Computed values

* monoclinic hafnium dioxide (space group P2₁/c), vacant hafnium site (Va_{Hf}), N↑ − N↓ equivalent to 1 μB at q = +1 and 0 μB at q = 0: HSE06 (remark: the same atoms are lower as another defect; such values missed their lab check) effective phonon energy (charge +1, along the +1/0 configuration coordinate) 28 meV, relaxation energy (charge 0, from the geometry of charge +1) 1.51 eV, Huang Rhys factor (charge 0, from the geometry of charge +1) 41, effective phonon energy (charge 0, along the +1/0 configuration coordinate) 33 meV, emission width at 0 K (electron capture at charge +1) 0.61 eV